Simulation summary

L12 Al3Sc (space group Pm-3m), Co on Sc's site | RPBE (remark: not checked against measurements) | highest slope of formation energy vs. tensile strain among defect orientations, uniaxial stress along [100] 44 meV/%